PBEsol on HSE06 geometries run on monoclinic ZrO2, F-Hf pair (F_O–Hf_Zr), charge 0, spin 1/2, on the O site with 3 Zr at a mean 2.09 Å, about C1 symmetry, nucleus: Zr with 7 O at 2.09 to 2.28 Å, 3.37 Å from the atom with the most spin (remark: not checked against measurements) finished: quadrupole coupling eQVzz/h of ⁹¹Zr = -20.5 MHz
DD-PBE0 on HSE06 geometries run on monoclinic HfO2, Zr-O pair (Zr_Hf–O_i), charge +1, spin 1/2, about C1 symmetry, nucleus: Zr with 8 O at 2.10 to 2.29 Å, part of the defect, 2.18 Å from the atom with the most spin (remark: this charge is never the stable one; the sign means little, as η is near 1) finished: quadrupole coupling eQVzz/h of ⁹¹Zr = 33.0 MHz
r²SCAN on HSE06 geometries run on HfZrO4 in Pc, Si-Sr pair (Si_Hf–Sr_Hf), polar orthorhombic phase, Hf and Zr in alternate (001) planes, charge -1, spin 1/2, about C1 symmetry, nucleus: Zr with 7 O at 2.05 to 2.27 Å, 2.27 Å from the atom with the most spin (remark: this charge is never the stable one) finished: quadrupole coupling eQVzz/h of ⁹¹Zr = -43.7 MHz, net spin on the atom (in its Voronoi cell) = -0.011 electrons
r²SCAN on HSE06 geometries run on tetragonal ZrSiO4 in I41/amd, N-P pair (N_O–P_Si), charge +1, spin 1/2, about Cs symmetry, nucleus: Zr with 7 O at 2.09 to 2.30 Å and 1 N at 2.26 Å, 2.26 Å from the atom with the most spin finished: quadrupole coupling eQVzz/h of ⁹¹Zr = -18.9 MHz, net spin on the atom (in its Voronoi cell) = -0.008 electrons
DD-PBE0 on HSE06 geometries run on α-quartz SiO2 in P3221, Al-Zr pair (Al_Si–Zr_Si), charge 0, spin 1/2, about C1 symmetry, nucleus: Zr with 4 O at 1.90 to 2.03 Å, part of the defect, 2.03 Å from the atom with the most spin (remark: HSE06, which gave the structure, may spread the hole too far) finished: quadrupole coupling eQVzz/h of ⁹¹Zr = -19.3 MHz, net spin on the atom (in its Voronoi cell) = -0.004 electrons
DD-PBE0 on HSE06 geometries run on alpha-Al2O3 in R-3c, C on Al's site next to Zr on Al's site, charge +1, spin 1/2, about C3 symmetry, nucleus: Zr with 6 O at 2.00 to 2.10 Å, part of the defect, 3.07 Å from the atom with the most spin (remark: this charge is never the stable one) finished: quadrupole coupling eQVzz/h of ⁹¹Zr = -24.5 MHz, net spin on the atom (in its Voronoi cell) = 0.006 electrons
DD-PBE0 on HSE06 geometries run on cubic Y2O3 in Ia-3, Si-Zr pair (Si_Y–Zr_Y), charge +1, spin 1/2, on the Y site with 6 O at a mean 2.28 Å and the Y site with 6 O at a mean 2.28 Å, about C1 symmetry, nucleus: Zr with 6 O at 2.05 to 2.76 Å, part of the defect and with the most spin (remark: not checked against measurements; this charge is never the stable one) finished: quadrupole coupling eQVzz/h of ⁹¹Zr = -51.7 MHz